Computed values

1. α-cristobalite SiO2(101) with 4.9 Q³ silanols/nm², C atom (in a molecule with no bond to the surface; bonded to 3 H and N; one of 4 alike) of intact adsorbed W(NtBu)2(NMe2)2, surface concentration Γ = 0.61 nm⁻²: HSE06 ΔSCF on r2SCAN+rVV10 geometries (remark: not checked against measurements) core-level C 1s binding-energy shift relative to C bonded to 3 H and N in gaseous W(NtBu)2(NMe2)2 -0.01 eV
2. hydroxylated wz-ZnO(0001) (5.6 μ-OH nm⁻²), C atom (bonded to O and 2 C) of intact adsorbed hexafluoroacetylacetone (enol), surface concentration Γ = 0.92 nm⁻²: PBEsol ΔSCF on r2SCAN+rVV10 geometries (remark: not checked against measurements; the slab has an unscreened polarization field; a bond of the surface opens) C 1s core-electron binding energy (CEBE) shift relative to C attached to O and 2 C in hexafluoroacetylacetone vapor, with heavy neighbors 1.23, 1.43 and 1.54 Å away -4.65 eV
3. adsorbate-free Co(0001), C atom (in C7H10Pt; bonded to H and 2 C; one of 2 alike) of reacted Pt(MeCp)Me3 (split into C7H10Pt (on Co) and 2 × CH3 (on Co)), surface concentration Γ = 1.19 nm⁻²: PBEsol ΔSCF on r2SCAN+rVV10 geometries (remark: not checked against measurements; other products may be lower) core-level C 1s binding-energy shift (relative to C bonded to H, 2 C and Pt in gaseous Pt(MeCp)Me3, a mean over 4 such atoms, after adding the adsorbate-free surface's work function) -1.35 eV
4. Ru(0001), with a full layer of H in fcc hollows, C atom (in C9H24NO3Si, which has no bond to the surface; bonded to 2 H, O and C; 3.9 Å above the adsorbate-free surface's top heavy atom) of reacted (3-aminopropyl)triethoxysilane (turned into C9H24NO3Si (with H from the slab, with no bond to the surface)), coverage 0.63 per nm²: r2SCAN ΔSCF on r2SCAN+rVV10 geometries (remark: not checked against measurements; other products may be lower; the hole is probably overscreened in this small cell) core-level C 1s binding-energy shift (relative to C bonded to 2 H, O and C in gaseous APTES, after adding the adsorbate-free surface's work function) -0.17 eV
5. beta-Si3N4 (0001) (clean surface), C atom (bonded to 3 H and C; 3.5 Å above the adsorbate-free surface's top heavy atom; one of 3 alike) of intact adsorbed SiH2(NEt2)2, surface concentration Γ = 0.67 nm⁻²: PBEsol ΔSCF on r2SCAN+rVV10 geometries (remark: not checked against measurements; the surface is metastable, as it has a lower form; partly dissociated, with a bond stretched by over 18%; at best metastable, as a reacted form is lower) core-level C 1s binding-energy shift relative to C bonded to 3 H and C in gaseous SiH2(NEt2)2 0.57 eV
6. Si(100)(2×1) with 0.5 ML NH2 and 0.5 ML H paired on each dimer, with NH2 confined to one side of the row, C atom (bonded to 3 H and Al; one of 3 alike) of intact adsorbed AlMe3, surface concentration Γ = 0.85 nm⁻²: PBEsol ΔSCF on r2SCAN+rVV10 geometries (remark: not checked against measurements) C 1s core-electron binding energy shift (ΔCEBE) relative to C attached to 3 H and Al in an isolated Al(CH3)3 molecule -2.42 eV
7. (0001) face of hexagonal-phase La2O3 after hydroxylation, with OH at an areal density of 10.0 nm⁻², C atom (in C4H12N2Ti; bonded to 3 H and N; one of 4 alike) of the adsorbed product of the step O-H* + O-Ti(NMe2)3* → (O)2Ti(NMe2)2* + HNMe2 (earlier: Ti(NMe2)4 binds at O-H and loses NMe2 as HNMe2), surface concentration Γ = 0.83 nm⁻²: HSE06 ΔSCF on r2SCAN+rVV10 geometries (remark: not checked against measurements; one of several forms of this termination; the surface is metastable, as it has a lower form; the product may have lower forms; a little less sure, as it converged slowly) ΔBE(C 1s) referenced to C with 3 H neighbors and one N neighbor in gaseous Ti(NMe2)4, 8-atom average -1.04 eV
8. adsorbate-free Cu(111), C atom (in C6H18N3Ti; bonded to 3 H and N; one of 6 alike) of the adsorbed product of the step Ti(NMe2)4 → Ti(NMe2)3* + NMe2*, surface concentration Γ = 1.14 nm⁻²: r2SCAN ΔSCF on r2SCAN+rVV10 geometries (remark: not checked against measurements; the product may have lower forms) core-level C 1s binding-energy shift (relative to C bonded to 3 H and N in gaseous Ti(NMe2)4, a mean over 8 such atoms, after adding the adsorbate-free surface's work function) -0.44 eV, initial-state part of the C 1s shift (relative to C bonded to 3 H and N in gaseous Ti(NMe2)4, a mean over 8 such atoms, after adding the adsorbate-free surface's work function) 1.56 eV, final-state (screening) part of the C 1s shift (relative to C bonded to 3 H and N in gaseous Ti(NMe2)4, a mean over 8 such atoms, after adding the adsorbate-free surface's work function) -2.00 eV
9. clean GaN(10-10), C atom (bonded to H and 2 C; one of 5 alike) of intact adsorbed aniline, surface concentration Γ = 1.01 nm⁻²: HSE06 ΔSCF on r2SCAN+rVV10 geometries (remark: not checked against measurements) C 1s XPS chemical shift vs. C bonded to H and 2 C in gaseous aniline, mean of 5 such atoms 0.32 eV
10. adsorbate-free Al(111), C atom (in C4H10Ga; bonded to 2 H, C and Ga; one of 2 alike) of reacted GaEt3 (split into C4H10Ga (on Al) and C2H5 (on Al)), surface concentration Γ = 0.91 nm⁻²: r2SCAN ΔSCF on r2SCAN+rVV10 geometries (remark: not checked against measurements; other products may be lower) core-level C 1s binding-energy shift (relative to C bonded to 2 H, C and Ga in gaseous GaEt3, after adding the adsorbate-free surface's work function) -1.88 eV, initial-state part of the C 1s shift (relative to C bonded to 2 H, C and Ga in gaseous GaEt3, after adding the adsorbate-free surface's work function) 0.44 eV, final-state (screening) part of the C 1s shift (relative to C bonded to 2 H, C and Ga in gaseous GaEt3, after adding the adsorbate-free surface's work function) -2.32 eV
11. SnO2(110) (rutile, clean surface), C atom (in C5H7O2; bonded to O and 2 C; one of 2 alike) of reacted acetylacetone (enol) (split into C5H7O2 (on Sn) and H (on O)), surface concentration Γ = 0.78 nm⁻²: HSE06 ΔSCF on r2SCAN+rVV10 geometries (remark: not checked against measurements; other products may be lower; less sure, as electrons probably drifted into a level that the hole pulls down) ΔE_B(C 1s) relative to C bonded to O and 2 C in the free Hacac molecule, C–O 1.25 Å, C–C 1.43–1.50 Å 0.14 eV
12. diamond (C), Rh_C defect, charge +1, atom: C with 3 C at 1.50 to 1.51 Å and 1 Rh at 1.82 Å, 1.8 Å from the defect: PBEsol ΔSCF on r2SCAN geometries (remark: such values missed their lab check; one k-point can split like atoms by about 0.3 eV) E_B(C 1s) − E_B(C 1s, perfect crystal) 0.33 eV
13. hydroxylated m-HfO2(001) slab with 7.6 bridge-bonded OH per nm² of surface, C atom (bonded to 3 H and N; one of 8 alike) of intact adsorbed Hf(NMe2)4, surface concentration Γ = 0.95 nm⁻²: HSE06 ΔSCF on r2SCAN+rVV10 geometries (remark: not checked against measurements; at best metastable, as a reacted form is lower) C 1s core-level shift (CLS) vs. C bonded to 3 H and N in gas-phase TDMAH, averaged over 8 such atoms -0.53 eV
14. SiO2/4H-SiC(1-100) interface, C atom (bonded to 4 Si at 1.82 to 2.00 Å; 2.0 Å from the defect's centre; 0.3 Å into the 4H-SiC from the interface) at a Si dangling bond (backed by three C) (charge -1; at the interface) in a stack: HSE06 ΔSCF (remark: atoms' shifts narrowly missed their lab check; one small model of the interface) C 1s chemical shift relative to the same atom in the absence of the defect -1.04 eV
15. amorphous InGaZnO4 surface at a coverage of 6.9 OH per nm², C atom (in C6H18N3Ta; bonded to 3 H and N; one of 6 alike) of the adsorbed product of the step O-H* + O-Ta(NMe2)4* → (O)2Ta(NMe2)3* + HNMe2 (earlier: Ta(NMe2)5 binds at O-H and loses NMe2 as HNMe2), surface concentration Γ = 0.86 nm⁻²: PBEsol ΔSCF on r2SCAN+rVV10 geometries (remark: not checked against measurements; one small patch, and a learned potential made the glass; the surface is metastable, as it has a lower form; the product may have lower forms) core-level C 1s binding-energy shift relative to C bonded to 3 H and N in gaseous Ta(NMe2)5 0.28 eV
16. adsorbate-free Mo(110), C atom (bonded to 3 F, and to Mo of the surface) of intact adsorbed CF3, surface concentration Γ = 0.89 nm⁻²: RPBE ΔSCF on r2SCAN+rVV10 geometries (remark: not checked against measurements) XPS chemical shift of C 1s vs. C bonded to 4 H in CH4(g) (adsorbate-free surface work function added) 3.15 eV